DFT results

compound & system & theory & remark & initial-state O 1s core-level shift (CLS) from the mean O binding energy in the defect-free film [eV] & initial-state O 1s core-level binding energy shift relative to the same atom in the defect-free structure [eV] \\
\hline
amorphous InGaZnO4 of low density (5.24 g/cm³) & O atom (bonded to 3 In; 1.97 Å from the defect) at an O vacancy (charge +2; the missing O was bonded to 3 In and 1 Zn; nearest metals In at 2.4 Å, In at 2.6 Å, Zn at 2.8 Å, In at 3.2 Å and Zn at 3.3 Å) & r2SCAN & not checked against measurements; a learned potential made the glass; includes a lasting rearrangement of the glass; without the cell's charged background, about 0.2 eV higher per unit of positive charge; with the core hole its sign may differ & -0.11 & 0.06 \\
amorphous Ga-Zn mixed oxide with a molar Ga-to-Zn ratio of 1:1 & O atom (bonded to 1 Ga and 2 Zn; 2.48 Å from the defect) at interstitial H (charge +1; as a hydroxyl; nearest metals Zn at 2.3 Å, Zn at 2.4 Å, Zn at 2.5 Å, Zn at 2.8 Å and Zn at 3.2 Å) & r2SCAN & not checked against measurements; a learned potential made the glass; without the cell's charged background, about 0.2 eV higher per unit of positive charge; with the core hole its sign may differ & -0.36 & 0.29 \\
amorphous In-Ga-Zn-O (In:Ga:Zn = 1:3:6) & O atom (neighbours Zn at 1.86 Å (which has 3 O), Ga at 1.90 Å (4 O), Zn at 1.99 Å (4 O), Zn at 2.07 Å (3 O); 2.73 Å from the defect) at an O vacancy holding one H (charge +1; as H on metal; the missing O was bonded to 1 Ga and 2 Zn; nearest metals Ga at 1.8 Å, Zn at 1.9 Å, Zn at 2.3 Å, Zn at 2.6 Å and Ga at 3.3 Å) & r2SCAN & not checked against measurements; a learned potential made the glass; without the cell's charged background, about 0.2 eV higher per unit of positive charge; with the core hole its sign may differ & 0.92 & 0.67 \\
amorphous In-Ga-Zn-O (In:Ga:Zn = 1:2:1) & O atom (bonded to 2 Ga and 1 Zn; 3.69 Å from the defect) at an O vacancy (charge 0; the missing O was bonded to 2 Ga and 1 Zn; nearest metals Ga at 1.5 Å, Ga at 1.6 Å, Zn at 2.1 Å, Zn at 3.4 Å and Ga at 3.5 Å) & r2SCAN & not checked against measurements; a learned potential made the glass; with the core hole its sign may differ & 0.18 & 0.01 \\
amorphous In-Ga-Zn-O (In:Ga:Zn = 2:2:1) & O atom (bonded to 1 In, 1 Ga and 2 Zn; 3.24 Å from the defect) at interstitial H (charge +1; as a hydroxyl; nearest metals Zn at 2.3 Å, Zn at 2.5 Å, In at 2.7 Å, Ga at 2.9 Å and Ga at 3.0 Å) & r2SCAN & not checked against measurements; a learned potential made the glass; includes a lasting rearrangement of the glass; without the cell's charged background, about 0.2 eV higher per unit of positive charge; with the core hole its sign may differ & 1.02 & 0.19 \\
amorphous In-Ga-Zn-O (In:Ga:Zn = 5:1:3) & O atom (bonded to 3 In and 1 Zn; to 3 In without the defect; 3.63 Å from the defect) at an O vacancy holding one H (charge +1; as H on metal; the missing O was bonded to 2 In, 1 Ga and 1 Zn; nearest metals Ga at 2.0 Å, In at 2.3 Å, In at 2.5 Å, Zn at 2.5 Å and In at 3.4 Å) & r2SCAN & not checked against measurements; a learned potential made the glass; without the cell's charged background, about 0.2 eV higher per unit of positive charge; with the core hole its sign may differ & -0.53 & 0.27 \\
amorphous In-Ga-Zn oxide (In:Ga:Zn = 3:1:2) & O atom (bonded to 2 In and 1 Zn; to 3 In and 1 Zn without the defect; 3.89 Å from the defect) at interstitial H (charge +1; as a hydroxyl; nearest metals In at 2.6 Å, In at 2.7 Å, In at 2.8 Å, Ga at 2.8 Å and In at 2.9 Å) & r2SCAN & not checked against measurements; a learned potential made the glass; without the cell's charged background, about 0.2 eV higher per unit of positive charge; with the core hole its sign may differ & -0.87 & -0.78 \\
amorphous In-Ga-Zn-O (In:Ga:Zn = 5:1:6) & O atom (bonded to 2 In and 2 Zn; 3.58 Å from the defect) at an O vacancy holding one H (charge +1; as H on metal; the missing O was bonded to 2 In and 2 Zn; nearest metals Zn at 1.9 Å, In at 2.0 Å, In at 2.2 Å, Zn at 2.4 Å and Zn at 3.0 Å) & r2SCAN & not checked against measurements; a learned potential made the glass; without the cell's charged background, about 0.2 eV higher per unit of positive charge; with the core hole its sign may differ & 0.66 & 0.01 \\
amorphous In-Ga oxide (In:Ga = 1:2) & O atom (of a hydroxyl; neighbours Ga at 1.97 Å (which has 5 O), Ga at 1.99 Å (6 O); H at 0.970 Å; 0.97 Å from the defect) at interstitial H (charge +1; as a hydroxyl; nearest metals Ga at 2.5 Å, Ga at 2.5 Å, Ga at 2.7 Å, Ga at 3.3 Å and Ga at 3.5 Å) & r2SCAN & not checked against measurements; a learned potential made the glass; without the cell's charged background, about 0.2 eV higher per unit of positive charge; with the core hole its sign may differ & 0.85 & 1.49 \\
amorphous In-Ga-Zn-O (In:Ga:Zn = 1:1:2) & O atom (bonded to 1 In, 1 Ga and 1 Zn; 2.56 Å from the defect) at interstitial H (charge -1; as H on metal; nearest metals Zn at 1.7 Å, In at 2.1 Å, Zn at 2.3 Å, Ga at 2.6 Å and In at 3.2 Å) & r2SCAN & not checked against measurements; a learned potential made the glass; usually not the lowest form at this charge; without the cell's charged background, about 0.2 eV higher per unit of positive charge; with the core hole its sign may differ & -0.29 & -0.34 \\
amorphous In-Ga-Zn-O (In:Ga:Zn = 4:1:1) & O atom (bonded to 2 In and 1 Ga; 3.09 Å from the defect) at an O vacancy holding one H (charge -1; as H on metal; the missing O was bonded to 1 In and 2 Ga; nearest metals Zn at 1.7 Å, In at 1.8 Å, In at 2.3 Å, In at 2.4 Å and Ga at 3.5 Å) & r2SCAN & not checked against measurements; a learned potential made the glass; metals trap two of the electrons, and in HSE06 such forms are almost never as stable as charge +1; without the cell's charged background, about 0.2 eV higher per unit of positive charge; with the core hole its sign may differ & -0.10 & 0.34 \\